Q: What does HSE06 give for Sb substituting for Si at the NiSi(001)/Si(001) interface (1.12 x 10^14 cm^-2) (remark: the contact is strongly strained; a lone dopant may differ; an idealized interface; the same calculation in r2SCAN failed its lab check)?
A: The ΔE vs. main interface site (Si site, Si interior) is 1.29 eV, the energy change on moving the impurity from the main interface site to a substitutional site in the third atomic layer of Si is 0.43 eV, the solute energy relative to the main interface site (Si site, second atomic layer on the Si side) is 0.00 eV, the energy change on moving the impurity from the main interface site to a substitutional site in the first silicon atomic layer is 0.02 eV and the relative energy (Si site in bulk-like NiSi vs. main interface site) is 1.60 eV.

Q: What does r2SCAN+rVV10 give for I41/amd YSi2(101) on P42/mnm NiF2(100)?
A: The minimum distance across the interface d$_{min}$ is 2.15 Å and the interface dipole potential is -2.03 eV.

Task: estimate the r2SCAN+rVV10 result for Pm-3n V3Sn(100) on P4/nmm ZrS(001).
Answer: work of separation (WoS) 1.96 J m⁻², minimum distance across the interface d$_{min}$ 2.18 Å and work function of V$_{3}$Sn minus that of ZrS 0.48 eV

Q: What does r2SCAN with HSE06 band edges give for a-SiO$_{2}$ covered by AuLu (remark: a learned potential made the glass; doubtful)?
A: The E$_{F}$ − E$_{v}$ at the interface is 5.604 eV.

Q: What does r2SCAN give for a MoIr$_{3}$/Si (110) stack?
A: The interfacial energy per unit area (γ$_{int}$) is 0.60 J m⁻².

Task: estimate the r2SCAN with HSE06 band edges result for a TiCr$_{2}$/ZnSe (110) stack (remark: this method failed its lab check).
Answer: E$_{c}$ − E$_{F}$ at the interface 0.32 eV and E$_{F}$ − E$_{v}$ at the interface 1.97 eV

Q: What does r2SCAN+rVV10 give for the CuAu (101)/rutile-type ZnF$_{2}$ (110) interface (remark: this method failed a lab check: a work of adhesion's change between two substrates)?
A: The interfacial cleavage energy is 0.64 J m⁻², the work of adhesion (limited to the metal's work of cohesion) is 0.64 J m⁻² and the contact angle is 123 deg.

Task: estimate the r2SCAN result for a-ZrO$_{2}$ covered by HfPb (remark: a learned potential made the glass; this method failed a lab check: effective work function on HfO₂).
Answer: effective work function 3.639 eV